Sc₃AlN₄ (space group R3̄m) (ε_biax = -1% in the (0001) plane) was studied in vdW-DF-cx, where its calculated electronic band gap equals 0.19 eV.